{"compound": "OH-terminated a-SiO2, 4.1 OH/nm²", "system": "etch step (*O)3Si(OH) + FNO(g) → (*O)3SiF + OH(NO)(g) (FNO replacing OH), starting geometry around one Si atom: Si-O bonds of 1.59, 1.61, 1.64 and 1.65 Å, in a cell of 1.45 nm²", "method": "transition-state theory on r2SCAN+rVV10", "remark": "this method missed its lab check on barriers; a lower path may exist; one patch of a glass that a learned potential made; one site of one small amorphous model; the saddle may be that of another motion; the surface is metastable, as it has a lower form", "log10 of the rate of crossing the barrier in s⁻¹ (from the gas at 1 Torr, per free site, 25 °C)": -2.3, "log10 of the rate of crossing the barrier in s⁻¹ (from the gas at 1 Torr, per free site, 250 °C)": -1.1, "log10 of the rate of crossing the barrier in s⁻¹ (from the gas at 1 Torr, per free site, 600 °C)": -0.4, "log10 of the rate constant of crossing the barrier in s⁻¹ (from the adsorbed state, 25 °C)": 0.1, "log10 of the rate constant of crossing the barrier in s⁻¹ (from the adsorbed state, 250 °C)": 4.9, "log10 of the rate constant of crossing the barrier in s⁻¹ (from the adsorbed state, 600 °C)": 7.5}
{"compound": "β-Si3N4(0001) substrate with reactive-site densities of 6.0 NH2/nm² and 6.0 NH/nm²", "system": "reaction N-SiCl3* + NH3 → N-SiCl2(NH2)* + HCl (co-reactant's ligand exchange; following N-H* + SiCl4 → N-SiCl3* + HCl; the grafted Si is bonded to one NH of the surface), 1.50 nm² surface cell", "method": "transition-state theory on ωB97M-V//r2SCAN+rVV10", "remark": "r2SCAN+rVV10 missed its lab check on barriers; the products lie above the transition state", "log10 of the rate of crossing the barrier in s⁻¹ (from the gas at 1 Torr, per free site, 100 °C)": -2.8, "log10 of the rate of crossing the barrier in s⁻¹ (from the gas at 1 Torr, per free site, 200 °C)": -2.0, "log10 of the rate of crossing the barrier in s⁻¹ (from the gas at 1 Torr, per free site, 300 °C)": -1.4, "log10 of the rate of crossing the barrier in s⁻¹ (from the gas at 1 Torr, per free site, 400 °C)": -1.0, "log10 of the rate constant of crossing the barrier in s⁻¹ (from the adsorbed state, 100 °C)": 6.1, "log10 of the rate constant of crossing the barrier in s⁻¹ (from the adsorbed state, 200 °C)": 7.5}
{"compound": "H-passivated Si(001)-(2×1) with rebonded SB step edges", "system": "reaction PH3(g) + H* → PH2* + H2(g) (exchange with a surface group; the two bonds swap partners) at a surface Si atom that is rebonded to a step, 4.73 nm² surface cell", "method": "transition-state theory on RPBE//r2SCAN+rVV10", "remark": "not checked against measurements", "log10 of the rate of crossing the barrier in s⁻¹ (from the gas at 1 Torr, per free site, 400 °C)": -14.0, "log10 of the rate of crossing the barrier in s⁻¹ (from the gas at 1 Torr, per free site, 600 °C)": -10.0, "log10 of the rate of crossing the barrier in s⁻¹ (from the gas at 1 Torr, per free site, 800 °C)": -7.5, "log10 of the rate of crossing the barrier in s⁻¹ (from the gas at 1 Torr, per free site, 1000 °C)": -5.7}
{"compound": "H-covered Ge(111)", "system": "reaction PH3(g) + H* → PH2* + H2(g) (exchange with a surface group; the two bonds swap partners) at a surface Ge atom, 1.25 nm² cell", "method": "transition-state theory on r2SCAN+rVV10", "remark": "not checked against measurements", "log10 of the rate of crossing the barrier in s⁻¹ (from the gas at 1 Torr, per free site, 300 °C)": -13.0, "log10 of the rate of crossing the barrier in s⁻¹ (from the gas at 1 Torr, per free site, 400 °C)": -10.6, "log10 of the rate of crossing the barrier in s⁻¹ (from the gas at 1 Torr, per free site, 500 °C)": -8.7}
{"compound": "Cl-passivated Si(001)-(2×1)", "system": "reaction AsH3(g) + Cl* → AsH2* + HCl(g) (exchange with a surface group; the two bonds swap partners) at a surface Ge atom next to Ge, 2.36 nm² surface cell", "method": "transition-state theory on ωB97M-V//r2SCAN+rVV10", "remark": "not checked against measurements", "log10 of the rate of crossing the barrier in s⁻¹ (from the gas at 1 Torr, per free site, 400 °C)": -3.5, "log10 of the rate of crossing the barrier in s⁻¹ (from the gas at 1 Torr, per free site, 600 °C)": -2.1, "log10 of the rate of crossing the barrier in s⁻¹ (from the gas at 1 Torr, per free site, 800 °C)": -1.2, "log10 of the rate of crossing the barrier in s⁻¹ (from the gas at 1 Torr, per free site, 1000 °C)": -0.5}
{"compound": "clean amorphous HfO2 surface", "system": "etch step *HfBr + HBr(g) → *HfBr-Br + H (on 1 O) (HBr splitting its H-Br bond; once the site has reacted with 1 HBr), 1.19 nm² surface cell", "method": "transition-state theory on r2SCAN+rVV10", "remark": "not checked against measurements; a barrierless path may exist; a lower path may exist; one patch of a glass that a learned potential made", "log10 of the rate of crossing the barrier in s⁻¹ (from the gas at 1 Torr, per free site, 250 °C)": 0.6, "log10 of the rate of crossing the barrier in s⁻¹ (from the gas at 1 Torr, per free site, 600 °C)": 1.1, "log10 of the rate constant of crossing the barrier in s⁻¹ (from the adsorbed state, 25 °C)": -1.3, "log10 of the rate constant of crossing the barrier in s⁻¹ (from the adsorbed state, 250 °C)": 4.2, "log10 of the rate constant of crossing the barrier in s⁻¹ (from the adsorbed state, 600 °C)": 7.1}
{"compound": "WO3(001) (monoclinic phase, bare surface)", "system": "etch step COF2(g) → COF (on 1 O) + F (on 1 W) (COF2 breaking its C-F bond), 1.08 nm² surface cell", "method": "transition-state theory on ωB97M-V//r2SCAN+rVV10", "remark": "not checked against measurements; a higher saddle may lie on the way", "log10 of the rate of crossing the barrier in s⁻¹ (from the gas at 1 Torr, per free site, 250 °C)": -5.6, "log10 of the rate of crossing the barrier in s⁻¹ (from the gas at 1 Torr, per free site, 600 °C)": -3.0, "log10 of the rate constant of crossing the barrier in s⁻¹ (from the adsorbed state, 25 °C)": -10.5, "log10 of the rate constant of crossing the barrier in s⁻¹ (from the adsorbed state, 250 °C)": -0.9, "log10 of the rate constant of crossing the barrier in s⁻¹ (from the adsorbed state, 600 °C)": 4.3}
{"compound": "clean InP(110)", "system": "reaction H2S(g) → SH* + H* (dissociative adsorption; SH goes to the In atom and H to the P atom) at two bonded surface atoms (bare In and bare P), 1.47 nm² cell", "method": "transition-state theory on r2SCAN+rVV10", "remark": "this method missed its lab check on barriers", "log10 of the rate of crossing the barrier in s⁻¹ (from the gas at 1 Torr, per free site, 400 °C)": 2.8, "log10 of the rate of crossing the barrier in s⁻¹ (from the gas at 1 Torr, per free site, 550 °C)": 2.8, "log10 of the rate of crossing the barrier in s⁻¹ (from the gas at 1 Torr, per free site, 700 °C)": 2.9, "log10 of the rate constant of crossing the barrier in s⁻¹ (from the adsorbed state, 400 °C)": 7.1, "log10 of the rate constant of crossing the barrier in s⁻¹ (from the adsorbed state, 550 °C)": 8.2, "log10 of the rate constant of crossing the barrier in s⁻¹ (from the adsorbed state, 700 °C)": 9.0}